Within PBEsol+SOC, a neutral Cu vacancy in CrPt6Cu (Fm-3m) (supercell size: 32 atoms) (remark: doubtful) is found to have a net spin moment of the cell of 8.639 μB. Within r²SCAN+D3(BJ), I incorporated on the Se sublattice in La2OSeF2 (R-3m) (1 out of 6) (remark: doubtful: the run may have ended in a false, metastable or unconverged electronic or spin state) is found to have a net spin moment of the cell of 0.001 μB and a largest spin moment on one atom of 0.000 μB. Br substituting for I in Cr2Se2ClI (Pmm2) (1 in 4) was studied in r²SCAN+rVV10, where its net spin moment of the cell equals 24 μB and its largest spin moment on one atom equals 3.016 μB. Neutral Li at an interstitial site in AgCuAsO4 (I-4) (supercell size: 28 atoms) was studied in BEEF-vdW, where its net spin moment of the cell equals 3 μB and its largest spin moment on one atom equals 0.454 μB. In incorporated on the Si sublattice in CaAlSiO4F (C2/c) (1 out of 4) was studied in r²SCAN, where its net spin moment of the cell equals 1 μB and its largest spin moment on one atom equals 0.402 μB. Within DFT-LDA, Ag incorporated on the Si sublattice in β-Si3N4 (P63/m) (1 out of 18) (remark: doubtful: the moment doesn't fit the electron count, so bands are partly filled on this k-mesh) is found to have a net spin moment of the cell of 2.582 μB and a largest spin moment on one atom of 0.558 μB. Within vdW-DF-cx, Ti incorporated on the Ge sublattice in GeSb2Te4 (R3m) (1 out of 7) is found to have a net spin moment of the cell of 1.924 μB and a largest spin moment on one atom of 1.111 μB. Within r²SCAN, Zn incorporated on the Si sublattice (site 2 of 2) in 4H-SiC (1 out of 16) (remark: doubtful: the moment doesn't fit the electron count, so bands are partly filled on this k-mesh) is found to have a net spin moment of the cell of 0.801 μB and a largest spin moment on one atom of 0.101 μB. A neutral Fr vacancy (6-fold site) in Fr4IrO4 (C2/m) (36-atom cell) was studied in MS1 (remark: not the ground state; doubtful), where its net spin moment of the cell equals 11 μB. Within AM05, a neutral Mg vacancy (site 1 of 2) in Mg2Zn2Se3Te (Cm) (32-atom cell) (remark: doubtful: the moment doesn't fit the electron count, so bands are partly filled on this k-mesh) is found to have a net spin moment of the cell of 1.333 μB and a largest spin moment on one atom of 0.305 μB. Within AM05, Mn incorporated on the Cd sublattice (next to 3 S and 3 Se) in PbCd4S3Se2 (C2/m) (1 out of 12) is found to have a net spin moment of the cell of 5.001 μB and a largest spin moment on one atom of 4.282 μB. Within r²SCAN, Pt substituting for Pb in rock-salt PbTe (Fm-3m) (1 in 16) (remark: doubtful) is found to have a net spin moment of the cell of 0.500 μB and a largest spin moment on one atom of 0.149 μB. P incorporated on the S sublattice (site 5 of 6) in SnNbVS6 (P3m1) (doped with 16.7% phosphorus) was studied in HSE06+D3(BJ), where its net spin moment of the cell equals 1.045 μB and its largest spin moment on one atom equals 1.192 μB. A neutral Al vacancy (site 1 of 3) in ordered Sc0.125Ga0.5Al0.375N (Cm) (supercell size: 32 atoms) was studied in TASK (remark: doubtful: the cell, or its vacuum, may be too small for this result), where its net spin moment of the cell equals 1 μB and its largest spin moment on one atom equals 0.386 μB. Within GGA-PBEsol, S incorporated on the N sublattice in SrHN (Cmcm) (1 out of 16) (remark: doubtful: the cell isn't fully relaxed) is found to have a net spin moment of the cell of 1 μB and a largest spin moment on one atom of 0.235 μB. W incorporated on the Ge sublattice in Ge2N2O (Cm) (1 out of 12) was studied in r²SCAN, where its net spin moment of the cell equals 2 μB. A neutral Sc vacancy (site 4 of 4) in Sc4InGaN6 (Pmm2) (24-atom cell) was studied in rSCAN (remark: doubtful: the moment doesn't fit the electron count, so bands are partly filled on this k-mesh), where its net spin moment of the cell equals 2.158 μB and its largest spin moment on one atom equals 0.308 μB. Within rMGGAC, Bi substituting for Se in Hg3Se2Cl2 (I213) (1 in 8) is found to have a net spin moment of the cell of 1 μB and a largest spin moment on one atom of 0.250 μB. Mn incorporated on the Cu sublattice in Cu2CdGeS3Te (Cm) (1 out of 8) was studied in DFT-LDA (remark: doubtful: the moment doesn't fit the electron count, so bands are partly filled on this k-mesh), where its net spin moment of the cell equals 4.211 μB and its largest spin moment on one atom equals 3.983 μB. As incorporated on the Se sublattice (3-fold site) in BaSiSe3 (C2/m) (doped with 4.17% arsenic) was studied in r²SCAN, where its net spin moment of the cell equals 1 μB and its largest spin moment on one atom equals 0.363 μB. Within r²SCAN+D4, a neutral N vacancy (site 1 of 2) in Al4N3P (Cmc21) (supercell size: 48 atoms) is found to have a net spin moment of the cell of 1 μB and a largest spin moment on one atom of 0.058 μB. Within DFT-LDA, Ag incorporated on the In sublattice in CdIn2O4 (I41/amd) (1 out of 8) is found to have a net spin moment of the cell of 1.967 μB and a largest spin moment on one atom of 0.656 μB. Within GGA-PBEsol, Ni substituting for W in 2H-WTe2 (P63/mmc) (1 in 8) (remark: doubtful: the moment doesn't fit the electron count, so bands are partly filled on this k-mesh) is found to have a net spin moment of the cell of 0.933 μB and a largest spin moment on one atom of 0.297 μB. Pb substituting for In in ScCd3InO6 (R3m) (1 in 4) was studied in r²SCAN (remark: doubtful: the moment doesn't fit the electron count, so bands are partly filled on this k-mesh), where its net spin moment of the cell equals 0.556 μB and its largest spin moment on one atom equals 0.088 μB.